formula  system  theory  remark  result
clean TiN(100)  N atom (in C4H12NSi; bonded to 2 C and Si, and to Ti of the surface) of the adsorbed product of the step SiH2(NEt2)2 → SiH2(NEt2)* + NEt2*, coverage 0.86 × 10¹⁴ cm⁻²  RPBE ΔSCF on r2SCAN+rVV10 geometries  its lab check passed, but had no case like this; the program warned about the relaxation's electronic state; the product may have lower forms; the hole is probably overscreened in this small cell  core-level N 1s binding energy (from the Fermi level, calibrated to one measured line) 399.95 eV; core-level N 1s binding-energy shift (relative to the substrate's own line) 2.73 eV
hydroxylated α-Al2O3(0001) (5.1 terminal OH/nm², 5.1 bridging OH/nm²)  N atom (in C9H17N2Zr; bonded to 2 C and Zr; one of 2 alike) of the adsorbed product of the step O-H* + ZrCp(NMe2)3 → O-Zr(C5H5)(NMe2)2* + HNMe2, coverage 0.73 × 10¹⁴ cm⁻²  HSE06 ΔSCF on r2SCAN+rVV10 geometries  its lab check passed, but had no case like this; the product may have lower forms  core-level N 1s binding energy (from the vacuum level of the adsorbate-free surface, calibrated to one measured line) 403.93 eV
clean β-Si3N4(0001) surface  surface N atom (bonded to 2 Si, and to Al of the adsorbate; 0.3 Å below the adsorbate-free surface's top heavy atom) beside intact adsorbed AlMe2(OiPr), coverage 0.67 × 10¹⁴ cm⁻²  r2SCAN ΔSCF on r2SCAN+rVV10 geometries  its lab check passed, but had no case like this; the surface is metastable, as it has a lower form; at best metastable, as a reacted form is lower  core-level N 1s binding energy (from the vacuum level of the adsorbate-free surface, calibrated to one measured line) 402.74 eV; core-level N 1s binding-energy shift (relative to the substrate's own line) 0.10 eV; initial-state part of the N 1s shift (relative to the substrate's own line) -0.04 eV; final-state (screening) part of the N 1s shift (relative to the substrate's own line) 0.14 eV
clean InP(110)  N atom (bonded to 2 C and Hf; one of 2 alike) of intact adsorbed HfCp(NMe2)3, coverage 0.68 × 10¹⁴ cm⁻²  HSE06 ΔSCF on r2SCAN+rVV10 geometries  its lab check passed, but had no case like this  core-level N 1s binding energy (from the vacuum level of the adsorbate-free surface, calibrated to one measured line) 403.31 eV
hydroxylated wurtzite ZnO(0001), with 5.6 bridging OH per nm²  N atom (bonded to 2 C and Hf, and to Zn of the surface) of intact adsorbed HfCp(NMe2)3, coverage 0.92 per nm²  r2SCAN ΔSCF on r2SCAN+rVV10 geometries  its lab check passed, but had no case like this; the slab has an unscreened polarization field; partly dissociated, with a bond stretched by over 18%; the slab's own field lowers the top's lines by roughly 0.2 eV against the substrate's; a bond of the surface opens  core-level N 1s binding energy (from the vacuum level of the adsorbate-free surface, calibrated to one measured line) 400.96 eV
bare, distorted (100) surface of cubic TaN  surface N atom (bonded to 3 Ta, and to W of the adsorbate; 0.7 Å above the adsorbate-free surface's top heavy atom) beside intact adsorbed W(NtBu)2(NMe2)2, coverage 0.65 × 10¹⁴ cm⁻²  RPBE ΔSCF on r2SCAN+rVV10 geometries  its lab check passed, but had no case like this; the thin slab distorts; the surface is metastable, as it has a lower form; the slab is probably too thin, so it may be 0.4 eV off; at best metastable, as a reacted form is lower; a bond of the surface opens  core-level N 1s binding energy (from the Fermi level, calibrated to one measured line) 397.03 eV; core-level N 1s binding-energy shift (relative to the substrate's own line) -1.42 eV
(2×2)-O/Ru(0001) (0.25 ML, hcp hollow)  N atom (bonded to H, and to 3 Ru of the surface) of intact adsorbed NH, coverage 0.99 × 10¹⁴ cm⁻²  RPBE ΔSCF on r2SCAN+rVV10 geometries  -  core-level N 1s binding energy (from the Fermi level, calibrated to one measured line) 397.53 eV
TaN(001)/a-HfO2/TaN(001) MIM structure with 4.8 added oxygen atoms per nm²  N atom (bonded to 5 Ta at 2.08 to 2.22 Å; 2.1 Å from the defect's centre; 1.5 Å into the electrode from the electrode's outer plane) at interstitial H (3.2 Å into the electrode from the electrode's outer plane) in a stack  PBEsol ΔSCF on r2SCAN geometries  atoms' shifts narrowly missed their lab check; one small model of the interface; the stack has a lower, rebuilt form  core-level N 1s binding energy (from the Fermi level, calibrated to one measured line) 397.46 eV; core-level N 1s binding-energy shift (relative to the mean line inside the electrode without the defect) -0.84 eV; initial-state part of the N 1s shift (relative to the mean line inside the electrode without the defect) -0.92 eV; final-state (screening) part of the N 1s shift (relative to the mean line inside the electrode without the defect) 0.08 eV
clean (110) surface of tantalum  N atom (in N2; bonded to N, and to 3 Ta of the surface; one of 2 alike) of reacted N2O (split into N2 (on Ta) and O (on Ta)), coverage 0.81 × 10¹⁴ cm⁻²  r2SCAN ΔSCF on r2SCAN+rVV10 geometries  other products may be lower  core-level N 1s binding energy (from the Fermi level, calibrated to one measured line) 398.08 eV
amorphous Ta2O5 sandwiched between TiN(001) electrodes  N atom (bonded to 6 Ti at 2.11 to 2.13 Å; 4.2 Å into the electrode from the electrode's outer plane) in a stack  r2SCAN ΔSCF  atoms' shifts narrowly missed their lab check; one small model of the interface  core-level N 1s binding energy (from the Fermi level, calibrated to one measured line) 397.14 eV; core-level N 1s binding-energy shift (relative to the mean line inside the electrode) -0.02 eV
clean GaN(10-10)  N atom (bonded to 2 C and Si, and to Ga of the surface) of intact adsorbed SiMe3(NMe2), coverage 1.01 × 10¹⁴ cm⁻²  PBEsol ΔSCF on r2SCAN+rVV10 geometries  its lab check passed, but had no case like this; at best metastable, as a reacted form is lower  core-level N 1s binding energy (from the vacuum level of the adsorbate-free surface, calibrated to one measured line) 404.85 eV; core-level N 1s binding-energy shift (relative to the substrate's own line) 2.77 eV
nitrided GeO2 on Ge(001)  N atom (bonded to 3 Ge at 1.82 to 1.88 Å; 3.7 Å from the defect's centre; 0.9 Å into the amorphous GeO2 from the interface) at a Ge dangling bond (backed by three Ge) (charge 0; spin moment 1 μB; 0.9 Å into the Ge from the interface) in a stack  HSE06 ΔSCF  atoms' shifts narrowly missed their lab check; one small model of the interface; the mean of any spin-split line  core-level N 1s binding energy (from the valence band maximum of Ge, calibrated to one measured line) 397.55 eV
Si(100)-(2×1) with every dimer capped by one OH and one H, the OH groups aligned on one side of the row  N atom (in a molecule with no bond to the surface; bonded to H, N and C) of intact adsorbed benzotriazole, coverage 0.85 × 10¹⁴ cm⁻²  PBEsol ΔSCF on r2SCAN+rVV10 geometries  its lab check passed, but had no case like this; the surface is metastable, as it has a lower form; less sure, as electrons probably drifted into a level that the hole pulls down  core-level N 1s binding energy (from the vacuum level of the adsorbate-free surface, calibrated to one measured line) 406.42 eV
amorphous SiO2 with a surface fluorine density of 4.1 nm⁻²  N atom (bonded to C and N) of intact adsorbed 1,2,4-triazole, coverage 0.69 × 10¹⁴ cm⁻²  r2SCAN ΔSCF on r2SCAN+rVV10 geometries  its lab check passed, but had no case like this; one small patch, and a learned potential made the glass; the surface is metastable, as it has a lower form  core-level N 1s binding energy (from the vacuum level of the adsorbate-free surface, calibrated to one measured line) 406.73 eV
bare Cu(111)  N atom (bonded to 3 C, and to Cu of the surface) of intact adsorbed (3-dimethylaminopropyl)dimethylindium, coverage 1.14 per nm²  PBEsol ΔSCF on r2SCAN+rVV10 geometries  its lab check passed, but had no case like this; partly dissociated, with a bond stretched by over 18%; at best metastable, as a reacted form is lower  core-level N 1s binding energy (from the Fermi level, calibrated to one measured line) 399.64 eV
Cl/Si0.5Ge0.5(100)-(2×1) with two Cl per dimer, one on each atom  N atom (bonded to 2 C and Hf, and to Si of the surface) of intact adsorbed Hf(NMe2)4, coverage 0.82 × 10¹⁴ cm⁻²  PBEsol ΔSCF on r2SCAN+rVV10 geometries  its lab check passed, but had no case like this; one random arrangement of the alloy; at best metastable, as a reacted form is lower  core-level N 1s binding energy (from the vacuum level of the adsorbate-free surface, calibrated to one measured line) 404.70 eV